Simulation summary

Crystal  Space group  Case  Functional  Remark  Substitutional energy [eV]
Sc2AlN3  P-3m1, trigonal  Zn_Al defect, substituted fraction x = 1/4  PBE  doubtful: it includes the strain energy of another functional's geometry  3.55
antimony sulfide iodide  Pnma, orthorhombic  Te_I defect, substituted fraction x = 1/8  PET-OMat-S (machine-learned potential)  doubtful: it includes the strain energy of another functional's geometry  1.30
MgScAlO4  R3m, rhombohedral  Zn_Al defect, substituted fraction x = 1/4  r2SCAN  doubtful: it includes the strain energy of another functional's geometry  5.89
orthorhombic tridymite (silicon dioxide)  C2221, orthorhombic  Ga_Si defect, substituted fraction x = 1/12  PBEsol  -  5.79